## IrCoSi2 [P21], (001) surface, 9.2 Å film
DFT (PBE) results
surface formation energy: 1.48 J m⁻²

## RuIr [P6̄m2, hexagonal], (112̄0)-oriented surface, 5.5 Å slab
DFT (PBE) results
surface formation energy: 3.21 J m⁻²

## FeAsS [P2₁/c, monoclinic], (010)-oriented surface, 5.6 Å slab
r2SCAN meta-GGA results
remark: doubtful: it includes the strain energy of another functional's geometry
surface formation energy: 1.27 J m⁻²

## Ti₂Ga [P6₃/mmc, hexagonal], (101̄0)-oriented surface, 3.9 Å slab
vdW-DF-C09 results
remark: doubtful: it includes the strain energy of another functional's geometry
surface formation energy: 2.52 J m⁻²

## Mg2Cd3Te5 [R3m], (11-20) surface, 4.6 Å film
SevenNet-0 (machine-learned potential) results
surface formation energy: 0.17 J m⁻²

## HfMoO5 [Pmn21], (100) surface, 9.6 Å film
PET-MAD-S 1.6 (machine-learned potential) results
surface formation energy: 0.36 J m⁻²

## Sc₂CSe [R3̄m, rhombohedral], (112̄0)-oriented surface, 7.0 Å slab
revPBE results
remark: doubtful: it includes the strain energy of another functional's geometry
surface formation energy: 1.26 J m⁻²

## In [P6₃/mmc, hexagonal], (0001)-oriented surface, 8.3 Å slab
revPBE results
remark: doubtful: it includes the strain energy of another functional's geometry
surface formation energy: 0.24 J m⁻²
experiment: In (phase not stated): mean surface energy = 0.674 J/m² (high temperature, printed temperature unit doubtful)